crystal & space group & system & theory & remark & result \\
\hline
aluminum tin oxide Al4SnO8 & C2/m & neutral aluminum vacancy defect (4-fold site), 26-atom cell & PBEsol & - & mean outward shift of the defect site's first shell of neighbours 0.186 Å; largest shift of a host atom 0.269 Å \\
hafnium tungsten nitride HfWN2 & P-6m2 & (11-20) surface plane, 8.8 Å film & PBE & - & surface energy 2.30 J/m2 \\
potassium zinc phosphide KZnP & P63/mmc & indium-on-zinc substitution, under -1% of biaxial strain in the (0001) plane, 1 in 8 & PBE & - & substitution energy 1.41 eV \\
intermetallic Mn2FeNi & P4mm & - & LDA & doubtful & density of states within about 0.2 eV of the Fermi level 1.371 states/eV per atom; mean Fermi velocity 2.569 10⁵ m/s; spin polarisation near the Fermi level 13.76 %; largest spin moment on one atom 1.510 μB \\
NaSnS2 & R-3m & - & SevenNet-l3i5 (machine-learned potential) & - & formation energy -0.69 eV/atom \\
MgGeN2 & R-3m & (10-10) surface plane, 3.4 Å film & PBEsol & - & mean distance to the nearest neighbour 1.976 Å; distance between the film's outermost nuclei 3.298 Å; shortest distance between two atoms 1.825 Å \\
intermetallic RhPt & P4/mmm & - & LDA & - & density of states within about 0.4 eV of the Fermi level 1.566 states/eV per atom; Drude plasma energy (mean over directions) 9.192 eV; Drude plasma energy (in the basal plane) 9.047 eV; Drude plasma energy (along c) 9.474 eV; resistivity times mean free path, ρλ (mean over directions) 3.213 10⁻¹⁶ Ω m²; resistivity times mean free path, ρλ (in the basal plane) 3.289 10⁻¹⁶ Ω m² \\
ordered KBr0.75Cl0.25 & Im-3m & oxygen-on-bromine substitution, 1 in 12 & PBEsol & - & calculated widest gap near the Fermi level 2.748 eV; calculated gap between filled and empty levels 0.608 eV \\
ordered AlAs0.875P0.125 & P3m1 & - & SevenNet-l3i5 (machine-learned potential) & - & shear modulus (Hill average) 31.85 GPa; Young's modulus (Hill average) 82.69 GPa; highest zone-centre vibration of the computed cell 388.0 cm⁻¹; energy of mixing from AlAs and AlP in the P63mc structure 0.472 meV/atom; Poisson's ratio (Hill average) 0.298; Vickers hardness (empirical estimate) 4.809 GPa \\
1T-SnSe2 & P-3m1 & sheet, 3 layers & PBE0@PBE & - & ionization energy 6.73 eV \\
intermetallic Ni3Fe & I4/mmm & (100) surface plane, 5.2 Å film & PBEsol & - & work function 4.86 eV \\
PtPdGeSi & Pm & Au substituting for Pt (site 2 of 2), 1 in 8 & PBEsol & - & density of states within about 0.4 eV of the Fermi level 0.289 states/eV per atom \\
platinum palladium germanide PtPdGe2 & Pmn21 & (100) surface plane, 7.3 Å film & PBE & - & work function 4.45 eV \\
gallium aluminum phosphide Ga2AlP3 & Imm2 & - & GFN1-xTB (tight binding) & - & volume 22.1 Å³/atom \\
ZrHfSi2O8 & I-4m2 & neutral silicon vacancy defect (site 1 of 2), 36-atom cell & LDA & - & calculated widest gap near the Fermi level 3.711 eV; calculated gap between filled and empty levels 0.000 eV \\
Ti2NbTaAl8 & Cm & - & PBEsol & - & volume 15.7 Å³/atom \\
CsBa & Pm-3m & - & WC & doubtful: it includes the strain energy of another functional's geometry & energy of mixing from Ba and Cs in the Im-3m structure 248.6 meV/atom \\
AlGa2As2Sb & P3m1 & (11-20) surface plane, 8.4 Å film & PBEsol & - & calculated band gap 0.90 eV \\
intermetallic Mg3CuAg4 & C222 & - & PBEsol & - & density of states within about 0.4 eV of the Fermi level 0.289 states/eV per atom; energy of mixing from Mg3Cu5 and Mg3Ag5 in the C222 structure 13.90 meV/atom \\
intermetallic Re2Ni4GaAl & C2/m & (100) surface plane, 10.6 Å film & PBEsol & - & surface energy 2.53 J/m2 \\
aluminum tantalum oxide AlTaO4 & C2/m & (100) surface plane, 5.8 Å film & PBEsol & - & electron affinity 3.32 eV \\
SiGe & Imm2 & (110) surface, 10.3 Å film, hydrogen-capped & r2SCAN & - & electron affinity 3.57 eV \\
yttrium scandium indium nitride Y2Sc3In2N7 & Imm2 & lead-on-indium substitution (site 1 of 2), 1 in 4 & PBEsol & doubtful: it includes the strain energy of another functional's geometry & substitution energy 2.03 eV \\
NbWSe4 & P-6m2 & neutral Nb vacancy, 54-atom cell & GFN1-xTB (tight binding) & - & density of states within about 0.4 eV of the Fermi level 0.557 states/eV per atom \\